Simulation summary

Ti<sub>3</sub>Pd<sub>5</sub> in P4/mmm | r2SCAN meta-GGA | density of states within about 0.2 eV of the Fermi level: 0.645 states/eV per atom
AuCu3-type YIn<sub>3</sub> | GGA-PBE | density of states within about 0.2 eV of the Fermi level: 0.464 states/eV per atom
Fe<sub>2</sub>Co<sub>5</sub>, slab model of the (100) surface, approximately 8 Å thick, {310} in cubic notation, with manganese replacing the outermost iron | RPBE | density of states within about 0.2 eV of the Fermi level: 1.098 states/eV per atom | spin polarisation near the Fermi level: -68.30 % | largest spin moment on one atom: 3.895 μB
Fe<sub>2</sub>Pt<sub>3</sub>Ni in P2/m, (001) slab, 13.2-Å-thick slab | GGA-PBE | density of states within about 0.2 eV of the Fermi level: 1.031 states/eV per atom | spin polarisation near the Fermi level: -59.33 % | largest spin moment on one atom: 3.117 μB
LiYAlSi<sub>2</sub> in Imm2 | GGA-PBEsol | density of states within about 0.2 eV of the Fermi level: 0.471 states/eV per atom
PtSeTe in P3m1 | r2SCAN meta-GGA | density of states within about 0.2 eV of the Fermi level: 0.294 states/eV per atom | mean Fermi velocity: 5.210 10⁵ m/s
PtTe in R-3m | DFT-LDA | density of states within about 0.2 eV of the Fermi level: 0.484 states/eV per atom | mean Fermi velocity: 8.170 10⁵ m/s
B2 PdAl in Pm-3m, (110) surface, 10.8 Å film | GGA-PBE | density of states within about 0.2 eV of the Fermi level: 0.338 states/eV per atom